{"formula": "WTe₂", "case": "2D slab", "xc": "r²SCAN", "electron affinity [eV]": 3.50}